Simulation summary

Compound, Symmetry, Case, Theory, Remark, Surface energy [J/m²]
intermetallic YCuAl, P-62m, (21-31) face, r²SCAN, -, 1.5
ordered Hf0.5Zr0.5N, P4/mmm, (110) face, PBEsol, -, 1.7
rock-salt magnesium selenide, Fm-3m, (100) face, r²SCAN, -, 0.4
ordered Ba0.5Sr0.5Pb3, P3m1, (10-10) face, r²SCAN, -, 0.4
RaGeS3, P2_1/c, (100) face, r2SCAN+rVV10, -, 0.4
TiP, P63/mmc, (10-11) surface, r²SCAN, -, 1.6
PrNi2Ge2, I4/mmm, "(001) surface, no spin", r²SCAN, -, 1.4
Cs2HfTe3O12, R-3m, (21-31) face, r²SCAN, may be polar, 1.2